Simulation summary

Task: estimate the r2SCAN meta-GGA result for B2 LuPd.
Answer: mean Bader charge (Lu) 1.59 e and mean Bader charge (Pd) -1.59 e

Task: estimate the r2SCAN meta-GGA result for Pt1 Zn11 Zr1 [C2/m, #12].
Answer: mean Bader charge (Zr) 1.49 e, mean Bader charge (Pt) -1.30 e and mean Bader charge (Zn) -0.02 e

Q: What does r2SCAN meta-GGA give for LaAg2SnSi [I4mm]?
A: The mean Bader charge (La) is 1.53 e, the mean Bader charge (Ag) is -0.36 e, the mean Bader charge (Sn) is -0.42 e and the mean Bader charge (Si) is -0.39 e.

Q: What does r²SCAN+rVV10 give for Ag8 Ge1 Te6 [P1, #1]?
A: The mean Bader charge (Ag) is 0.17 e, the mean Bader charge (Ge) is 0.46 e and the mean Bader charge (Te) is -0.30 e.